Computed values

[PET-MAD (a learned potential, grain ang: 18, relaxed ang: 12)] Rh Σ13(134) GB with interstitial S at site 3: mean segregation energy ΔE_seg per point defect = -2.37 eV, excess volume ΔV/A = 0.593 Å
[r2SCAN (our DFT code, four layers)] oxygen adlayer on a Co(0001) slab strained by -2%: O adsorption energy at 1/4 ML coverage = -2.67 eV, differential adsorption energy of oxygen on going from 1/4 to 1/2 monolayer = -1.73 eV
[a tunnelling model on HSE06 with spin–orbit coupling] Se dopant occupying Si site 6 in the amorphous Ti0.50Si0.50 contact film on Si (wide sample 3, neighboring atoms: 7 Ti and 2 Si): log10 of the specific contact resistivity in Ω·cm² = -9.22
[HSE06 with spin–orbit coupling] Se_Si at the a-Ti0.50(Si,Ge)0.50/Si0.5Ge0.5 contact (sample 13, plane 4, site 2, neighbours: 2 Ge, 2 Si): segregation energy relative to the bulk = -1.51 eV, change in n-type Schottky barrier height = -0.790 eV
[HSE06 with spin–orbit coupling] In_Si at the a-Ti0.50(Si,Ge)0.50/Si0.5Ge0.5 contact (sample 10, plane 2, site 1, neighbours: 3 Ge, 1 Si): segregation energy relative to the bulk = -0.86 eV, change in n-type Schottky barrier height = 0.157 eV
[r2SCAN (CP2K, on a learned potential's structure)] O-doped Σ13(134) Mo grain boundary (interstitial positions 1 and 3 both occupied): specific resistance = 1.214 fΩ m²
[HSE06 with spin–orbit coupling] Sb-doped a-Mo0.33Si0.67/Si contact (sample 4, dopant on Si site 1 in plane 3, with 4 Si neighbors): segregation energy relative to the bulk = -0.95 eV, change in n-type Schottky barrier height = -0.778 eV
[r2SCAN (CP2K, on a learned potential's structure, mesh ang: 28, transmission mesh ang: 130)] Ru (10-15) GB structure 2 with C_i at site 2: specific resistance = 0.656 fΩ m²
[r2SCAN (our DFT code, on a learned potential's structure)] Mo Σ5(310) GB (3× cell) with C_i (site 1) + S_Mo (loose site) + S_Mo (tight site): specific resistance = 1.134 fΩ m²
[HSE06 with spin–orbit coupling] Ge-site As impurity in an a-Ti0.50(Si,Ge)0.50 film contacting Si0.5Ge0.5 (site 3 of sample 11, coordination shell of 1 Ti and 3 Ge): segregation energy relative to the bulk = -1.34 eV, change in n-type Schottky barrier height = -0.052 eV
[r2SCAN (VASP, relaxed)] Sb for Si in plane 3 (site 4, with 4 Si as neighbours) at a contact of amorphous Ti0.50Si0.50 on Si, sample 15: segregation energy relative to the bulk = -0.66 eV, change in n-type Schottky barrier height = -0.449 eV, dopant-induced volume change = 8.61 Å3
[HSE06 (CP2K, on relaxed structures, arrangements: 3, force limit: 0.02)] Si diffusion step via Si(1+)–O–Si(3+) (across 28, with Si–O–Si angle 150°) in Si(110)–SiO2 interface model G strained by -3.0%: migration barrier = 1.39 eV
[kinetic Monte Carlo on PET-MAD (a learned potential)] O/Ta(110) after exposure to 300 L of O2 at 600 K: O_ads coverage = 0.94 ML
[HSE06 hybrid DFT] B migration along the Si¹⁺–Si³⁺–O path at the Si(001)/SiO2 interface in charge state +1 (model A, entry 6, Si–Si bond length 2.38 Å, Si–O–Si bond angle 134°): ΔEf referenced to the atom in the Si crystal and the host at the same charge q = 1.94 eV, total-energy change for the migration step = 0.170 eV, migration barrier = 1.01 eV
[kinetic Monte Carlo on the mean of r2SCAN and BEEF-vdW] O/Ti(0001) after exposure to 12 L of O2 at 450 K: O_ads coverage = 0.54 ML
[kinetic Monte Carlo on r2SCAN (VASP)] O/Cu(111) after exposure to 30 L of O2 at 400 K: O_ads coverage = 0.17 ML